Simulation summary

amorphous InGaZnO$_{4}$ with a low mass density of 4.75 g cm⁻³, In atom (with a share of the trapped electrons; neighbours O at 2.16, 2.34 and 2.46 Å; nearest metal Zn at 2.99 Å; 2.49 Å from the defect) at interstitial H (charge -1; as a hydroxyl; nearest metals Ga at 2.4 Å, In at 2.5 Å, In at 2.6 Å, In at 2.8 Å and Ga at 3.0 Å) / DFT (r2SCAN) (remark: a learned potential made the glass; it may ionize in a larger cell; metals trap two of the electrons, and in HSE06 such forms are almost never as stable as charge +1) / gain of s electrons in the atom's sphere (relative to the same atom without the defect) 0.35